GGA-PBE gives SrH₂ [Fm-3m] a polycrystalline longitudinal elastic wave velocity vl of 4.906 km s⁻¹, a shear sound speed (polycrystalline) of 2.980 km s⁻¹ and a Debye temperature ΘD from the average sound velocity of 380.8 K.